Simulation summary

With r2SCAN meta-GGA, we obtain for GdMgCo4 [No. 216] a density of 7.97 g/cm³, an energy above competing phases of 18 meV/atom, a cohesive energy of 4.16 eV/atom and a states at Fermi level of 1.10 per eV per atom. With r2SCAN+rVV10, we obtain for Ga2(NH2)F5 [No. 1] a formation energy of -2.1 eV per atom. Calculations on Mo2GaC MAX phase [P63/mmc] with r2SCAN meta-GGA yield a formation energy of -0.1 eV per atom. Calculations on MnCrN2 [No. 122] with r2SCAN+rVV10 yield a density of 5.13 g/cm³, an energy above competing phases of 154 meV/atom and a cohesive energy of 4.84 eV/atom.